Computed values

[DFT-PBEsol] LiBaSr3B3N6 (space group R-3m) (remark: doubtful: the cell and its end members may not have kept one structure): energy of mixing from LiSr4B3N6 and LiBa4B3N6 in the Im-3m structure = -3.173 meV/atom